First-principles data

Within r2SCAN+rVV10, the (001) FeTi2O5 surface in No. 63 (10.0 Å film) is found to have a largest atomic spin magnetic moment of 3.476 Bohr magnetons. Within r2SCAN+SOC, the (010) Li2UBr6 surface in No. 12 (11.7 Å film) is found to have a largest atomic spin magnetic moment of 1.998 Bohr magnetons and a magnitude of the largest atomic orbital magnetic moment of 0.867 Bohr magnetons. Within DFT (LDA), rhombohedral La2MnNiO6 in No. 148 is found to have a largest atomic spin magnetic moment of 2.789 Bohr magnetons. Measurements on La2MnNiO6 (double perovskite) find an ordered moment of 3 μB (ceramic, for Mn, neutron diffraction). RhAg2F8 in No. 12 was studied in HISS, where its largest atomic spin magnetic moment equals 0.739 Bohr magnetons. Within DFT-r2SCAN, Re substituting for Ti in tetragonal SrTiO3 in I4/mcm (1 in 8) (remark: doubtful) is found to have a largest atomic spin magnetic moment of 1.398 Bohr magnetons. Na2NiPbO4 in No. 10 was studied in DFT-r2SCAN, where its largest atomic spin magnetic moment equals 1.674 Bohr magnetons. A substitutional O impurity at the F site (next to 1 Co and 2 Mg) in MgCoF4 in No. 65 (under +1% of biaxial strain in the (001) plane ({001} on the underlying tetragonal axes), 12.5% O) was studied in DFT-PBEsol (remark: doubtful: the result may have an error that comes from the set-up or the analysis), where its largest atomic spin magnetic moment equals 2.623 Bohr magnetons. Within AM05, the (001) AgCuF3 surface in No. 62 (11.0 Å film) is found to have a largest atomic spin magnetic moment of 0.271 Bohr magnetons. the (010) Na2Li2NpO5 surface in No. 8 (4.5 Å film) was studied in PBEsol+U, where its largest atomic spin magnetic moment equals 0.984 Bohr magnetons. Within DFT-PBEsol, the (11-20) Ag2PbMnCl6 surface in No. 148 (13.3 Å film) (remark: doubtful: the result may have an error that comes from the set-up or the analysis) is found to have a largest atomic spin magnetic moment of 4.384 Bohr magnetons. Within HLE16, the (110) β-Co2As2O7 surface (9.9 Å film) is found to have a largest atomic spin magnetic moment of 2.601 Bohr magnetons. Te6Se17IO6 in P1 was studied in PBEsol+D3(BJ) (remark: doubtful: the moment doesn't fit the electron count, so bands are partly filled on this k-mesh), where its largest atomic spin magnetic moment equals 0.114 Bohr magnetons. CaVF4 in No. 109 was studied in DFT-r2SCAN, where its largest atomic spin magnetic moment equals 2.429 Bohr magnetons. Within RS-DDH, Cs2MoOF5 in I4mm is found to have a largest atomic spin magnetic moment of 0.920 Bohr magnetons. Within r2SCAN+rVV10, the (100) CoVO4 surface in No. 63 (8.1 Å film) (remark: doubtful) is found to have a largest atomic spin magnetic moment of 0.575 Bohr magnetons. Within mTASK, a neutral H interstitial in Na2TiGeO5 in P4/nmm (36-atom cell) (remark: doubtful: differences from other cells or methods may come from unequal k-meshes, smearings or other settings) is found to have a largest atomic spin magnetic moment of 0.978 Bohr magnetons. Within WC, a substitutional Nb impurity at the Si site (site 2 of 4) in SiO2 in No. 1 (25% Nb) (remark: doubtful: differences from other cells or methods may come from unequal k-meshes, smearings or other settings) is found to have a largest atomic spin magnetic moment of 0.577 Bohr magnetons. Within BLYP, a neutral vacancy on the Si sublattice (site 1 of 2) in Sn3Si4Ge7 in No. 146 (28-atom cell) is found to have a largest atomic spin magnetic moment of 0.000 Bohr magnetons. zircon-type EuCrO4 was studied in DFT-HSE06, where its largest atomic spin magnetic moment equals 6.015 Bohr magnetons. FeSeO3F in No. 14 was studied in DFT-r2SCAN (remark: not the ground state), where its largest atomic spin magnetic moment equals 4.060 Bohr magnetons. Within DFT-PBEsol, TaMnPt2 in No. 123 is found to have a largest atomic spin magnetic moment of 2.392 Bohr magnetons. Within TASK, a neutral Fe-on-Pt antisite defect in Zr2FePtSb2 in No. 122 (24-atom cell) is found to have a largest atomic spin magnetic moment of 2.167 Bohr magnetons. the (001) NaFeGe2O6 pyroxene surface (10.5 Å film) was studied in PBEsol+U (remark: not the ground state), where its largest atomic spin magnetic moment equals 4.294 Bohr magnetons. Within DFT-HSE06, a neutral vacancy on the Ge sublattice (site 1 of 2) in a sheet of ordered Sn0.5Ge0.5Se (32-atom cell) is found to have a largest atomic spin magnetic moment of 0.321 Bohr magnetons.